First-principles data

| formula | space group | case | theory | result |
|---|---|---|---|---|
| tungsten silicide (WSi<sub>2</sub>) | I4/mmm | isolated 0.68 nm thick (110) slab, 3-atomic-layer slab, ordered H adsorption on the top side at a coverage of 5.6 × 10¹⁴ atoms/cm² | PBEsol + non-self-consistent spin-orbit coupling on rescaled r2SCAN geometries | density of states at the Fermi level (per atom of the conductor) 0.728 states/(eV atom) |
| RuSi | Pm-3m | free-standing 0.56 nm diameter [111] nanowire, 10 atoms per repeat, as Ru5Si5 | RPBE on rescaled r2SCAN geometries | density of states at the Fermi level 0.372 states/(eV atom) |